DFT results

With r2SCAN+D3(BJ), we obtain for P at the O position (P_O) (site 1 of 2) in HfY₂MgO₆ [R3, #146] (1/24 substitution) a substitution energy of 8.06 eV.

With r²SCAN, we obtain for S at the I position (S_I) in a sheet of SrHI (1/8 substitution) a substitution energy of 1.93 eV.

With r²SCAN, we obtain for Mo at the Mn position (Mo_Mn) in MnCrV₂ [P4/mmm, #123] (1/8 substitution) a substitution energy of 0.46 eV.

With HSE06, we obtain for Cd at the Al position (Cd_Al) (next to 4 Rh and 4 Ru) in Al₄RhRu₃ [P4/mmm, #123] (1/16 substitution) a substitution energy of 3.35 eV.